We ran r2SCAN ΔSCF on the (F_O–V_Be) defect complex in wurtzite beryllia (charge -1, atom: Be with 3 O at 1.60 to 1.63 Å and 1 F at 1.68 Å, 1.7 Å from the defect) (remark: such values missed their lab check, which had only other elements) and found that its core-level Be 1s binding-energy shift (relative to the perfect crystal) is 0.27 eV.

We ran HSE06 ΔSCF on r2SCAN geometries on the (Be_Si–O_i) defect complex in 4H-silicon carbide (4H polytype, charge 0, on the Si site with 4 C at 1.89 to 1.90 Å, atom: Be with 1 O at 1.50 Å and 2 C at 1.71 Å, part of the defect) (remark: such values missed their lab check, which had only other elements) and found that its core-level Be 1s binding-energy shift (relative to Be on Si's site at charge -2) is 1.63 eV.

When the (Be_B–H_i) defect complex in cubic boron nitride (charge 0, atom: Be with 1 H at 1.40 Å and 3 N at 1.56 to 1.63 Å, part of the defect) is calculated with PBEsol ΔSCF on r2SCAN geometries (remark: such values missed their lab check, which had only other elements), the core-level Be 1s binding-energy shift (relative to Be on B's site at charge -1) is 2.00 eV.

When the (Be_Ga–Sn_Ga) defect complex in monoclinic gallium(III) oxide (charge 0, on the Ga site with 4 O at 1.84 to 1.87 Å and the Ga site with 6 O at 1.94 to 2.08 Å, atom: Be with 4 O at 1.62 to 1.91 Å, part of the defect) is calculated with r2SCAN ΔSCF (remark: such values missed their lab check, which had only other elements), the core-level Be 1s binding-energy shift (relative to Be on Ga's site at charge -1) is 0.33 eV.

When the (Be_Ga–Si_Ga) defect complex in hexagonal gallium(III) nitride (charge 0, atom: Be with 4 N at 1.77 to 2.02 Å, part of the defect) is calculated with r2SCAN ΔSCF (remark: such values missed their lab check, which had only other elements), the core-level Be 1s binding-energy shift (relative to Be on Ga's site at charge -1) is 0.61 eV.